Simulation summary

strontium gallate (SrGa2O4) (#62)
functional: r²SCAN
mean electron effective mass: 0.31 m_e